First-principles data

[PBEsol, with HSE06's band energies] In2S2Te (space group I4_1md), carriers: electrons: μn from full matrix elements, maximum over axes = 230 cm2/V·s, in-plane (basal) mobility of electrons in a uniaxial crystal = 200 cm2/V·s, c-axis electron mobility (tetragonal, trigonal or hexagonal) = 230 cm2/V·s, electron weighted mobility μw (mobility × DOS mass^(3/2)) = 32 cm2/V·s, electron transport lifetime τtr = 34 fs, abs(S) at ne = 10¹⁸ cm⁻³ (same model) = 300 uV/K